Calculations on rhombohedral YSc2In2N5 (space group R3m) (+2.4% biaxial strain in the (0001) plane) with DFT-LDA yield a harmonic average of the effective mass of holes over crystal directions of 0.611 m_e and an average of the two in-plane principal stresses (tension taken as positive) of 9.660 GPa.

With GLLB-SC, we obtain for hexagonal SnCd3Br8 (space group P-6m2) a harmonic average of the effective mass of holes over crystal directions of 1.874 m_e.

Calculations on orthorhombic Ge2SSe (space group Pmn2_1) (+1.6% biaxial strain in the (010) plane) with rev-vdW-DF2 (remark: doubtful) yield a harmonic average of the effective mass of holes over crystal directions of 0.397 m_e.

Calculations on orthorhombic CdHgPCl (space group Pmm2) (+1.2% biaxial strain in the (010) plane) with PBE+D3(BJ) (remark: doubtful) yield a harmonic average of the effective mass of holes over crystal directions of 0.485 m_e.

With GFN1-xTB (tight binding), we obtain for 2H-SiC (space group P6_3mc) (-2.25% uniaxial strain along [11-20], other dimensions held) a harmonic average of the effective mass of holes over crystal directions of 1.065 m_e, a strain-induced change in total energy of 7.305 meV/atom and a longitudinal stress in uniaxial tension (+) or compression (−) of -9.329 GPa. As measured, SiC (6H, P63mc) has a hole mass of 1 m_e (p-type, Hall measurements).

Calculations on monoclinic HfCl4 (space group P2/c) with rev-vdW-DF2 (remark: doubtful) yield a harmonic average of the effective mass of holes over crystal directions of 1.671 m_e.

Calculations on WMoS2Se2 (space group Pm) (-0.5% biaxial strain in the (001) plane) with PBE+D3(BJ) yield a harmonic average of the effective mass of holes over crystal directions of 0.857 m_e, a strain-induced change in total energy of 0.829 meV/atom and an average of the two in-plane principal stresses (tension taken as positive) of -1.295 GPa.

Calculations on trigonal ScCu2GaO4 (space group P-3m1) with r²SCAN (remark: doubtful) yield a harmonic average of the effective mass of holes over crystal directions of 1.281 m_e.

With GGA-PBEsol, we obtain for tetragonal Y2ScAlO6 (space group I4/m) (at 4 GPa) (remark: doubtful) a harmonic average of the effective mass of holes over crystal directions of 1.046 m_e.

With GGA-PBE, we obtain for tetragonal ScBiO2Te (space group I4mm) a harmonic average of the effective mass of holes over crystal directions of 0.305 m_e.

With PW91, we obtain for monoclinic ScGa2PO7 (space group Cm) (+1.5% uniaxial strain along [010]) (remark: doubtful) a harmonic average of the effective mass of holes over crystal directions of 3.944 m_e.

Calculations on cubic SrTiO3 (space group Pm-3m) (-1.5% biaxial strain in the (111) plane) with RPBE (remark: doubtful) yield a harmonic average of the effective mass of holes over crystal directions of 1.173 m_e.

Calculations on α-GaAsO4 (space group P3121) (+2% biaxial strain in the (0001) plane, other dimensions held) with GGA-PBE (remark: doubtful) yield a harmonic average of the effective mass of holes over crystal directions of 5.234 m_e.

With GGA-PBE, we obtain for rhombohedral In3AlO6 (space group R3) (-0.8% uniaxial strain along [0001]) (remark: doubtful) a harmonic average of the effective mass of holes over crystal directions of 2.574 m_e.

With r²SCAN, we obtain for In2GaAlS5O (space group Cm) (-3.6% uniaxial strain along [010]) (remark: doubtful) a harmonic average of the effective mass of holes over crystal directions of 0.632 m_e.

Calculations on kappa-Al2O3 (+1% biaxial strain in the (001) plane) with GGA-PBEsol (remark: doubtful) yield a harmonic average of the effective mass of holes over crystal directions of 1.497 m_e.

With GGA-PBE, we obtain for RbAlO2 (space group Fd-3m) (remark: doubtful) a harmonic average of the effective mass of holes over crystal directions of 1.750 m_e.

With r2SCAN+D3(BJ), we obtain for trigonal Zn2PI (space group P3m1) a harmonic average of the effective mass of holes over crystal directions of 0.285 m_e.

Calculations on a 2D sheet of MnCl2 with GGA-PBE yield a harmonic average of the effective mass of holes over crystal directions of 1.118 m_e, an in-plane ⟨Y2D⟩ of 30.40 N/m and a highest spin moment of any atom of 4.463 μB.

With GGA-PBEsol, we obtain for Ruddlesden–Popper Li2SrNb2O7 (space group Cmcm) a harmonic average of the effective mass of holes over crystal directions of 2.451 m_e.

Calculations on monoclinic TiSiO4 (space group C2) with GGA-PBE yield a harmonic average of the effective mass of holes over crystal directions of 1.686 m_e.

With GGA-PBE, we obtain for rhombohedral Al2PAs (space group R3m) (-3% biaxial strain in the (0001) plane) a harmonic average of the effective mass of holes over crystal directions of 0.320 m_e, a strain-induced change in total energy of 21.83 meV/atom and an average of the two in-plane principal stresses (tension taken as positive) of -5.466 GPa.

Calculations on trigonal Cd2ZnS3 (space group P3m1) with vdW-DF-cx yield a harmonic average of the effective mass of holes over crystal directions of 0.313 m_e.

With r²SCAN, we obtain for cubic Ge5SiN8 (space group F-43m) a harmonic average of the effective mass of holes over crystal directions of 0.692 m_e.

Calculations on rhombohedral LiTaN2 (space group R-3m) with GGA-PBEsol yield a harmonic average of the effective mass of holes over crystal directions of 0.349 m_e.

Calculations on monoclinic Ga4Te2SeS (space group Cm) with vdW-DF yield a harmonic average of the effective mass of holes over crystal directions of 0.274 m_e.

With GGA-PBEsol, we obtain for rhombohedral NaLiTaNbO6 (space group R3) a harmonic average of the effective mass of holes over crystal directions of 2.754 m_e.

With GGA-PBE, we obtain for monoclinic Y6TaNbO14 (space group C2/m) (-0.75% biaxial strain in the (010) plane) a harmonic average of the effective mass of holes over crystal directions of 1.778 m_e, a strain-induced change in total energy of 1.626 meV/atom and an average of the two in-plane principal stresses (tension taken as positive) of -2.398 GPa.

Calculations on orthorhombic ScPb2TaO6 (space group Pmm2) (-1% uniaxial strain along [001]) with GGA-PBE (remark: doubtful) yield a harmonic average of the effective mass of holes over crystal directions of 0.576 m_e.

With RPBE, we obtain for tetragonal RbAgS (space group P4/nmm) (on the lattice of RbNaS) (remark: doubtful) a harmonic average of the effective mass of holes over crystal directions of 0.716 m_e.

With RPBE, we obtain for Ba2LiScO4 (space group P4/mmm) (+0.5% biaxial strain in the (001) plane) a harmonic average of the effective mass of holes over crystal directions of 0.991 m_e.

Calculations on monoclinic InGa2Al3P6 (space group Pm) (+0.5% biaxial strain in the (010) plane) with GGA-PBEsol yield a harmonic average of the effective mass of holes over crystal directions of 0.309 m_e, a strain-induced change in total energy of 0.508 meV/atom and an average of the two in-plane principal stresses (tension taken as positive) of 0.835 GPa.